Relaxed structures from a DFT study of interstitial Ag at the Zn core of the 30° Shockley partial in ZnS (F-43m)

They can include metastable forms and reference structures, such as a clean host or a free molecule. Learned potentials proposed many of the starting structures, and made any amorphous part.

The defect in the dipole's cell (AgS288Zn288, charge +1), relaxed in r2SCAN:
577
Lattice="20.4859 -18.6917 0.9476 19.2474 18.6917 -1.1336 0 0 15.2456" pbc="T T T"
Zn 12.676 9.655 -0.463
Zn 25.903 9.777 -0.528
S 12.701 12.022 -0.467
S 25.898 12.081 -0.489
S 21.559 5.834 -0.365
Zn 17.111 6.574 -0.364
Zn 23.732 6.647 -0.426
S 17.106 8.917 -0.398
S 23.717 8.961 -0.443
Zn 19.306 9.706 -0.395
S 19.319 12.041 -0.376
Zn 14.923 12.784 -0.39
Zn 21.524 12.844 -0.405
Zn 21.61 3.511 -0.282
S 21.554 15.173 -0.339
Zn 17.192 15.93 -0.303
S 24.019 -0.405 -0.079
Zn 19.607 0.387 -0.09
Zn 12.994 0.325 -0.023
Zn 17.557 -2.727 0.09
Zn 24.173 -2.747 0.089
S 15.392 -3.515 0.166
S 28.753 -3.474 0.201
Zn 28.737 -5.882 0.295
S 13.267 -6.646 0.354
Zn 11.036 -2.726 0.388
Zn 30.997 -2.793 0.521
Zn 8.858 -5.829 0.553
S 35.447 -3.555 0.626
S 8.841 -3.536 0.639
Zn 4.521 -2.705 0.742
S 4.583 -0.374 0.849
S 31.141 -0.386 0.804
S 37.773 -0.419 0.757
Zn 35.617 0.385 0.797
Zn 2.425 0.408 0.914
Zn 9.139 0.306 0.963
S 35.744 2.709 0.982
Zn 4.837 3.509 1.094
Zn 31.48 3.625 1.103
Zn 29.194 0.731 1.175
S 9.328 2.673 1.221
S 31.45 5.909 1.179
S 29.242 2.936 1.325
Zn 7.123 6.574 1.253
S 11.565 5.754 1.415
Zn 27.021 6.707 1.355
S 27.014 9.002 1.367
Zn 24.814 12.875 1.428
Zn 11.576 3.362 1.464
S 18.247 5.82 1.549
S 24.858 5.864 1.477
Zn 13.77 6.532 1.494
Zn 20.433 6.609 1.539
S 13.782 8.896 1.452
S 20.417 8.937 1.51
Zn 15.99 9.671 1.504
Zn 22.609 9.742 1.468
S 16.013 12.022 1.518
S 22.614 12.064 1.494
Zn 18.226 12.81 1.533
S 16.124 2.705 1.606
S 22.741 2.719 1.635
Zn 18.302 3.485 1.633
Zn 24.878 3.557 1.556
S 18.264 15.15 1.597
Zn 20.483 15.958 1.576
S 20.739 -0.401 1.83
S 27.285 -0.393 1.782
Zn 16.314 0.372 1.818
Zn 22.89 0.402 1.818
S 14.171 -0.412 1.886
S 23.083 -15.947 2.025
S 18.688 -3.507 2.004
S 25.292 -3.527 2.04
Zn 27.464 -2.899 2.006
Zn 20.862 -2.732 1.986
Zn 18.713 -15.175 2.058
S 18.761 -12.846 2.127
S 25.374 -12.834 2.118
Zn 20.971 -12.06 2.1
S 20.981 -9.724 2.119
Zn 23.185 -8.964 2.125
S 16.556 -6.616 2.146
S 23.17 -6.618 2.091
Zn 25.37 -5.896 2.125
Zn 18.741 -5.834 2.089
Zn 14.261 -2.728 2.068
Zn 14.418 -12.029 2.208
S 14.394 -9.727 2.247
S 27.623 -9.747 2.193
Zn 16.587 -8.933 2.164
S 29.862 -6.639 2.218
Zn 29.844 -9.027 2.278
Zn 12.16 -5.861 2.268
S 12.126 -3.578 2.257
Zn 9.972 -8.919 2.391
S 9.956 -6.624 2.441
Zn 32.091 -5.926 2.38
S 32.122 -3.542 2.436
Zn 34.378 -2.78 2.533
S 5.581 -3.503 2.634
Zn 7.797 -2.691 2.565
S 7.836 -0.386 2.749
S 34.484 -0.43 2.691
Zn 38.884 0.39 2.672
Zn 32.384 0.458 2.732
S 1.316 -0.395 2.812
Zn 5.707 0.404 2.759
Zn 34.706 3.534 2.895
S 5.931 2.745 3.001
S 32.477 2.75 2.999
Ag 29.352 -1.174 3.077
Zn 8.204 3.426 3.112
Zn 30.354 6.696 3.103
S 8.222 5.802 3.167
Zn 28.111 3.661 3.272
S 28.146 5.938 3.25
Zn 10.45 6.524 3.304
S 10.459 8.905 3.255
Zn 25.903 9.777 3.283
S 25.898 12.08 3.322
S 12.768 2.665 3.411
S 14.914 5.798 3.411
S 21.559 5.834 3.446
Zn 17.111 6.574 3.447
Zn 23.733 6.646 3.387
S 17.105 8.917 3.413
S 23.717 8.96 3.368
Zn 12.675 9.654 3.351
Zn 19.305 9.706 3.416
S 12.697 12.024 3.351
S 19.319 12.041 3.435
Zn 14.922 12.784 3.424
Zn 21.524 12.845 3.407
S 26.014 2.748 3.463
Zn 14.955 3.447 3.49
Zn 21.61 3.511 3.533
S 21.554 15.173 3.472
Zn 17.192 15.932 3.509
S 19.446 2.713 3.551
S 10.933 -0.537 3.693
S 17.45 -0.401 3.739
S 24.03 -0.406 3.739
Zn 19.607 0.387 3.721
Zn 26.141 0.456 3.712
Zn 12.994 0.325 3.789
Zn 22 -15.172 3.935
S 22 -3.507 3.906
Zn 17.557 -2.726 3.902
S 19.778 -15.967 3.957
S 22.06 -12.834 4.003
Zn 24.279 -12.071 4.023
Zn 17.687 -12.049 4.039
S 24.297 -9.72 4.036
Zn 19.881 -8.945 4.027
S 19.86 -6.613 3.998
S 26.515 -6.615 4.048
Zn 22.051 -5.847 3.993
S 15.392 -3.515 3.977
Zn 24.177 -2.74 3.951
S 15.48 -12.845 4.105
S 17.682 -9.726 4.066
Zn 26.513 -8.99 4.092
Zn 28.743 -5.974 4.119
Zn 15.44 -5.829 4.054
S 28.742 -3.516 4.054
Zn 13.291 -8.945 4.163
S 13.266 -6.647 4.166
Zn 11.036 -2.726 4.199
S 11.082 -9.702 4.283
Zn 8.858 -5.829 4.364
S 35.445 -3.553 4.44
S 8.841 -3.537 4.45
Zn 31.085 -2.941 4.407
Zn 4.52 -2.706 4.552
S 37.769 -0.417 4.569
Zn 35.613 0.389 4.609
S 4.583 -0.374 4.66
S 31.227 -0.42 4.653
Zn 2.425 0.408 4.725
Zn 9.139 0.306 4.774
S 35.742 2.712 4.793
Zn 4.837 3.509 4.905
Zn 31.482 3.629 4.926
S 9.328 2.673 5.033
S 31.453 5.912 4.994
Zn 7.123 6.574 5.066
Zn 29.301 0.682 5.217
S 29.266 2.905 5.166
S 11.565 5.753 5.227
Zn 27.02 6.706 5.167
S 27.014 9.001 5.178
Zn 24.814 12.875 5.239
Zn 11.576 3.362 5.275
S 24.858 5.86 5.288
Zn 13.77 6.531 5.306
Zn 20.432 6.609 5.35
S 13.781 8.895 5.265
S 20.417 8.938 5.321
Zn 15.99 9.671 5.316
Zn 22.609 9.742 5.279
S 16.013 12.022 5.329
S 22.613 12.064 5.305
Zn 18.226 12.81 5.344
S 16.123 2.705 5.417
S 22.741 2.718 5.445
Zn 18.302 3.484 5.444
Zn 24.883 3.552 5.368
S 18.246 5.82 5.359
S 18.265 15.15 5.409
Zn 20.483 15.959 5.387
S 20.736 -0.401 5.641
S 27.358 -0.382 5.64
Zn 16.314 0.372 5.629
Zn 22.889 0.398 5.628
S 14.171 -0.412 5.697
S 23.083 -15.947 5.837
S 18.687 -3.507 5.816
Zn 20.861 -2.732 5.8
Zn 18.714 -15.172 5.869
S 18.763 -12.844 5.938
S 25.374 -12.834 5.93
Zn 20.974 -12.056 5.912
S 20.987 -9.719 5.931
Zn 23.191 -8.953 5.939
S 23.186 -6.605 5.902
Zn 25.386 -5.858 5.949
Zn 18.742 -5.834 5.901
S 25.359 -3.494 5.855
Zn 27.555 -2.765 5.933
Zn 14.26 -2.728 5.879
Zn 14.421 -12.026 6.022
S 27.623 -9.748 6.007
Zn 16.588 -8.931 5.977
S 16.557 -6.615 5.958
S 14.394 -9.725 6.059
Zn 29.842 -9.024 6.102
S 29.859 -6.637 6.055
Zn 12.16 -5.861 6.079
S 12.126 -3.578 6.068
Zn 9.972 -8.921 6.203
Zn 32.094 -5.944 6.216
S 9.956 -6.625 6.253
S 32.145 -3.567 6.318
S 5.581 -3.503 6.445
Zn 34.388 -2.785 6.358
Zn 7.797 -2.691 6.376
S 34.491 -0.432 6.509
Zn 38.885 0.392 6.482
S 1.317 -0.394 6.622
S 7.836 -0.386 6.56
Zn 5.707 0.405 6.571
Zn 32.411 0.475 6.671
Zn 34.718 3.539 6.713
S 5.931 2.745 6.812
S 32.487 2.765 6.824
Zn 8.204 3.427 6.924
Zn 30.352 6.696 6.917
S 8.222 5.802 6.979
Zn 28.113 3.664 7.088
S 28.144 5.941 7.062
Zn 10.45 6.524 7.118
S 10.462 8.902 7.071
Zn 25.903 9.776 7.094
S 25.898 12.08 7.133
S 12.768 2.665 7.223
S 14.914 5.798 7.223
Zn 23.732 6.645 7.196
S 17.105 8.917 7.224
S 23.717 8.96 7.178
Zn 12.677 9.649 7.169
Zn 19.305 9.706 7.227
S 12.705 12.013 7.177
S 19.319 12.042 7.246
Zn 14.924 12.782 7.239
Zn 21.524 12.845 7.217
S 26.015 2.744 7.272
Zn 14.954 3.447 7.302
Zn 21.61 3.51 7.342
S 21.558 5.833 7.257
Zn 17.111 6.574 7.258
S 21.554 15.174 7.283
Zn 17.197 15.929 7.325
S 19.445 2.713 7.362
S 10.933 -0.538 7.504
S 24.029 -0.406 7.545
Zn 19.606 0.387 7.532
Zn 26.147 0.443 7.52
S 17.449 -0.401 7.55
Zn 12.994 0.325 7.6
Zn 22.001 -15.17 7.746
S 22.008 -3.504 7.714
Zn 17.556 -2.726 7.714
Zn 24.192 -2.745 7.744
S 19.779 -15.966 7.768
S 22.062 -12.831 7.814
Zn 24.281 -12.065 7.834
S 24.303 -9.714 7.847
Zn 19.884 -8.942 7.838
S 19.864 -6.611 7.808
Zn 22.056 -5.844 7.802
S 15.391 -3.515 7.789
S 28.756 -3.459 7.85
S 15.484 -12.841 7.918
Zn 17.691 -12.046 7.852
S 17.685 -9.724 7.877
Zn 26.519 -8.972 7.904
S 26.527 -6.602 7.859
Zn 28.735 -5.856 7.94
Zn 15.44 -5.829 7.866
Zn 13.291 -8.945 7.975
S 13.266 -6.647 7.978
Zn 11.036 -2.727 8.01
S 11.082 -9.702 8.095
Zn 8.857 -5.83 8.175
Zn 30.987 -2.791 8.191
S 35.454 -3.557 8.26
S 8.841 -3.537 8.261
Zn 4.52 -2.705 8.364
S 31.17 -0.407 8.448
S 37.778 -0.419 8.381
Zn 35.623 0.382 8.434
S 4.583 -0.373 8.471
Zn 2.425 0.409 8.536
Zn 9.139 0.306 8.586
S 35.749 2.709 8.607
Zn 4.837 3.511 8.716
S 9.329 2.673 8.844
Zn 31.471 3.625 8.753
S 31.449 5.91 8.808
Zn 29.249 0.643 8.948
Zn 7.124 6.58 8.877
S 29.258 2.881 8.97
S 11.566 5.752 9.039
Zn 27.018 6.706 8.977
S 27.013 9.002 8.989
Zn 24.814 12.877 9.049
Zn 11.577 3.361 9.087
S 24.856 5.861 9.097
Zn 13.771 6.529 9.119
S 13.785 8.892 9.08
S 20.417 8.938 9.131
Zn 15.992 9.67 9.128
Zn 22.608 9.743 9.088
S 16.016 12.02 9.143
S 22.613 12.064 9.115
S 16.123 2.704 9.228
Zn 24.882 3.552 9.17
S 18.246 5.819 9.17
Zn 20.432 6.609 9.159
Zn 18.228 12.809 9.157
S 18.269 15.149 9.223
Zn 20.485 15.959 9.2
S 22.74 2.718 9.255
Zn 18.301 3.484 9.254
S 27.329 -0.392 9.442
Zn 16.313 0.372 9.44
Zn 22.89 0.397 9.432
S 14.17 -0.412 9.509
S 20.736 -0.401 9.451
S 23.083 -15.945 9.648
S 18.689 -3.507 9.626
Zn 20.865 -2.732 9.607
Zn 18.717 -15.173 9.682
S 25.375 -12.831 9.74
Zn 20.975 -12.055 9.724
S 20.988 -9.719 9.743
Zn 23.193 -8.951 9.75
S 23.187 -6.604 9.713
Zn 18.743 -5.834 9.711
S 25.36 -3.495 9.662
Zn 27.562 -2.763 9.714
Zn 14.259 -2.728 9.69
S 18.765 -12.844 9.75
Zn 14.417 -12.03 9.836
S 27.624 -9.743 9.817
Zn 16.588 -8.932 9.788
S 16.557 -6.616 9.769
Zn 25.388 -5.855 9.754
S 14.394 -9.727 9.871
Zn 29.841 -9.004 9.908
S 29.855 -6.623 9.855
Zn 12.159 -5.862 9.891
S 12.125 -3.578 9.879
Zn 9.971 -8.921 10.014
Zn 32.081 -5.905 10.016
S 9.955 -6.625 10.064
S 32.119 -3.533 10.081
Zn 34.364 -2.78 10.163
Zn 7.797 -2.691 10.187
S 5.581 -3.502 10.256
S 34.483 -0.429 10.319
Zn 38.887 0.391 10.297
S 1.319 -0.394 10.435
S 7.836 -0.386 10.371
Zn 5.707 0.405 10.382
Zn 32.363 0.431 10.378
Zn 34.705 3.528 10.523
S 5.931 2.746 10.623
S 32.485 2.736 10.629
Zn 8.204 3.428 10.734
Zn 30.35 6.695 10.729
S 8.223 5.803 10.789
Zn 28.112 3.658 10.883
S 28.143 5.936 10.869
Zn 10.45 6.528 10.926
S 10.461 8.907 10.875
Zn 25.901 9.78 10.903
S 25.897 12.083 10.944
S 12.769 2.664 11.034
S 14.916 5.796 11.035
Zn 23.729 6.649 11.002
S 17.107 8.916 11.036
S 23.716 8.963 10.988
Zn 12.674 9.66 10.975
Zn 19.307 9.705 11.039
S 12.699 12.026 10.975
Zn 14.92 12.786 11.046
Zn 21.525 12.844 11.03
S 26.009 2.75 11.081
Zn 14.956 3.446 11.114
Zn 21.608 3.51 11.149
S 21.557 5.834 11.067
Zn 17.112 6.573 11.071
S 19.321 12.04 11.059
S 21.556 15.173 11.096
Zn 17.19 15.93 11.133
S 19.443 2.713 11.173
S 10.933 -0.537 11.316
Zn 19.604 0.387 11.34
Zn 26.143 0.448 11.299
S 17.448 -0.402 11.361
S 24.025 -0.405 11.356
Zn 12.994 0.325 11.412
S 22.006 -3.505 11.524
Zn 17.555 -2.727 11.523
Zn 24.191 -2.744 11.542
S 19.781 -15.967 11.581
Zn 22.002 -15.17 11.558
S 22.063 -12.831 11.626
Zn 24.282 -12.064 11.645
Zn 19.882 -8.944 11.649
S 19.863 -6.612 11.619
Zn 22.055 -5.845 11.611
S 15.391 -3.516 11.599
S 15.481 -12.849 11.729
Zn 17.687 -12.05 11.663
S 17.684 -9.727 11.688
S 24.304 -9.713 11.659
Zn 26.519 -8.97 11.713
S 26.527 -6.601 11.669
Zn 28.737 -5.852 11.739
Zn 15.44 -5.83 11.677
S 28.755 -3.456 11.651
Zn 13.29 -8.946 11.786
S 13.266 -6.648 11.789
Zn 11.036 -2.726 11.822
S 11.081 -9.702 11.906
Zn 8.857 -5.828 11.986
Zn 30.992 -2.791 11.976
S 35.447 -3.554 12.063
S 8.841 -3.536 12.072
Zn 4.522 -2.705 12.176
S 31.175 -0.408 12.245
S 37.772 -0.419 12.192
Zn 35.613 0.38 12.236
S 4.584 -0.374 12.283
Zn 2.426 0.409 12.348
Zn 9.139 0.306 12.397
S 35.746 2.707 12.417
Zn 4.838 3.51 12.528
Zn 31.474 3.615 12.548
S 31.449 5.902 12.616
Zn 29.257 0.644 12.727
S 9.328 2.674 12.655
Zn 7.124 6.578 12.687
S 29.255 2.882 12.773
S 11.566 5.753 12.848
Zn 27.016 6.715 12.778
S 27.012 9.008 12.798
Zn 11.577 3.362 12.898
S 24.853 5.872 12.906
Zn 13.77 6.531 12.928
S 13.784 8.895 12.886
S 20.418 8.937 12.944
Zn 15.991 9.671 12.938
Zn 22.61 9.742 12.902
S 22.614 12.064 12.928
Zn 24.815 12.876 12.862
S 16.124 2.704 13.041
Zn 24.871 3.567 12.967
S 18.247 5.819 12.983
Zn 20.433 6.608 12.972
S 16.015 12.021 12.951
Zn 18.227 12.81 12.967
S 18.266 15.15 13.032
Zn 20.483 15.958 13.01
S 22.737 2.719 13.066
Zn 18.302 3.484 13.066
S 27.335 -0.392 13.235
Zn 22.88 0.399 13.235
S 14.171 -0.412 13.321
S 20.73 -0.402 13.262
Zn 16.314 0.371 13.253
S 18.684 -3.509 13.436
Zn 20.858 -2.734 13.413
S 23.084 -15.946 13.46
Zn 18.713 -15.174 13.493
Zn 20.974 -12.057 13.534
S 23.184 -6.606 13.524
Zn 18.74 -5.836 13.521
S 25.355 -3.497 13.47
Zn 27.553 -2.767 13.5
Zn 14.261 -2.728 13.502
S 18.763 -12.845 13.561
S 25.375 -12.832 13.551
Zn 14.416 -12.033 13.644
S 20.986 -9.72 13.554
S 27.624 -9.745 13.626
Zn 23.191 -8.953 13.56
Zn 16.586 -8.934 13.598
S 16.555 -6.618 13.58
Zn 25.385 -5.86 13.559
S 14.393 -9.73 13.682
Zn 29.841 -9.01 13.713
S 29.856 -6.628 13.658
Zn 12.16 -5.861 13.702
S 12.126 -3.577 13.691
Zn 9.972 -8.918 13.825
Zn 32.082 -5.907 13.82
S 9.956 -6.622 13.875
S 32.117 -3.532 13.882
Zn 34.366 -2.782 13.968
Zn 7.797 -2.69 13.999
S 5.582 -3.503 14.069
S 34.483 -0.433 14.133
Zn 32.369 0.43 14.147
Zn 38.885 0.39 14.105
S 1.318 -0.395 14.245
S 7.837 -0.386 14.183
Zn 5.708 0.405 14.194
Zn 34.703 3.527 14.33
S 5.931 2.745 14.435
S 32.481 2.731 14.436
Zn 8.204 3.427 14.546
Zn 30.354 6.699 14.533
S 8.222 5.802 14.601
Zn 28.108 3.688 14.666
S 28.141 5.959 14.674
Zn 10.451 6.524 14.736
S 10.462 8.903 14.683
S 12.768 2.665 14.845
S 14.915 5.798 14.846
S 26.005 2.78 14.885
Zn 14.955 3.447 14.925
Zn 26.098 0.492 15.004
S 19.446 2.713 14.986
S 10.934 -0.537 15.127
S 17.45 -0.401 15.174
S 21.995 -3.507 15.333
S 19.779 -15.967 15.392
Zn 22.001 -15.172 15.369
S 22.061 -12.833 15.437
S 19.859 -6.614 15.43
Zn 22.05 -5.849 15.42
S 15.478 -12.85 15.539
Zn 17.685 -12.052 15.473
Zn 24.281 -12.068 15.456
S 17.681 -9.728 15.499
S 24.301 -9.717 15.469
Zn 26.518 -8.98 15.523
Zn 19.88 -8.946 15.459
S 26.522 -6.608 15.479
Zn 15.441 -5.829 15.488
Zn 13.292 -8.944 15.596
S 11.082 -9.699 15.716
